S₄SnTi (P222₁) by PET-MAD-S 1.6 (machine-learned potential) → shear modulus (Hill average) 10.54 GPa, Young's modulus (Hill average) 25.69 GPa, Poisson's ratio (Hill average) 0.218, longitudinal speed of sound in a polycrystal 3.121 km/s, transverse speed of sound in a polycrystal 1.874 km/s, elastic Debye temperature 205.3 K
BiI₂LuO₂ (P4mm) by SevenNet-l3i5+D3(BJ) (machine-learned potential) → shear modulus (Hill average) 19.33 GPa, Young's modulus (Hill average) 49.14 GPa, elastic constant C11 109.1 GPa, elastic constant C12 39.72 GPa, elastic constant C13 14.58 GPa, elastic constant C33 32.56 GPa
Ba3Ga2WO9 (P-3m1) by DFT (PBEsol) → shear modulus (Hill average) 68.78 GPa, Young's modulus (Hill average) 178.9 GPa, elastic constant C11 271.1 GPa, elastic constant C12 101.6 GPa, elastic constant C13 74.69 GPa
Mg3Se2Te (Imm2) by PET-MAD-S 1.6 (machine-learned potential) → shear modulus (Hill average) 15.96 GPa, Young's modulus (Hill average) 42.64 GPa, Poisson's ratio (Hill average) 0.336, longitudinal speed of sound in a polycrystal 4.319 km/s, transverse speed of sound in a polycrystal 2.147 km/s, elastic Debye temperature 234.4 K
Ag₂I₄Sr (C2/m) by PET-OMat-S+D3(BJ) (machine-learned potential) → shear modulus (Hill average) 6.19 GPa, Young's modulus (Hill average) 16.60 GPa, Poisson's ratio (Hill average) 0.340, longitudinal speed of sound in a polycrystal 2.228 km/s, transverse speed of sound in a polycrystal 1.096 km/s, elastic Debye temperature 109.7 K
Al₂O₆Sr₃ (I4/mmm) by PET-OMAD-S+D3(BJ) (machine-learned potential) → shear modulus (Hill average) 79.56 GPa, Young's modulus (Hill average) 199.6 GPa, elastic constant C11 225.2 GPa, elastic constant C12 136.8 GPa, elastic constant C13 62.68 GPa, elastic constant C33 248.9 GPa
GaInSe₃TeZn (P1) by SevenNet-l3i5 (machine-learned potential) → shear modulus (Hill average) 16.32 GPa, Young's modulus (Hill average) 41.54 GPa, Poisson's ratio (Hill average) 0.273, longitudinal speed of sound in a polycrystal 3.208 km/s, transverse speed of sound in a polycrystal 1.793 km/s, elastic Debye temperature 194.0 K
Al₂BeN₄Si (I4̄2m) by DFT (PBEsol) → shear modulus (Hill average) 136.5 GPa, Young's modulus (Hill average) 336.6 GPa, elastic constant C11 311.0 GPa, elastic constant C12 153.3 GPa, elastic constant C13 157.2 GPa